{"compound": "Mn at the grain boundary of a Σ7 (321)[-111] symmetric tilt bicrystal of fcc Rh", "system": "GB solute coverage = 1.23 atoms nm⁻²", "method": "PBEsol", "remark": "the same calculation in r2SCAN missed its lab check", "energy change on moving the solute from its most stable bulk Rh site to the most stable segregation site (negative if bound) [eV]": 0.00}